Task: estimate the DFT-PBEsol result for MgAgF4 (P21/c).
Answer: lowest optical phonon at the zone centre (negative if imaginary) 36.98 cm⁻¹